{"compound": "MgZr₂Rh", "space_group": "P4mm", "system": "at 4.5 GPa", "method": "MS0", "electronic density of states near the Fermi level (within about 0.2 eV) [states/eV per atom]": 0.469, "average Fermi velocity [10⁵ m/s]": 4.109}
{"compound": "SnCd₄Se₅", "space_group": "I4̄", "method": "HSE06 hybrid DFT", "calculated density [g/cc]": 5.207, "⟨dNN⟩ [Å]": 2.691, "a [Å]": 9.883, "lattice parameter c [Å]": 6.290, "average nearest-neighbor distance at the 4-coordinate Sn site [Å]": 2.897}
{"compound": "MnCuGa", "space_group": "P6₃/mmc", "system": "+2.4% biaxial strain parallel to (112̄0), zero out-of-plane strain", "method": "SevenNet-l3i5 (machine-learned potential)", "remark": "without LO-TO splitting", "highest phonon wavenumber at q = 0 (without LO–TO splitting) [cm-1]": 228}
{"compound": "RbCuS", "space_group": "P6₃/mmc", "method": "DFT (PBEsol)", "ΔEf [eV atom⁻¹]": -0.7}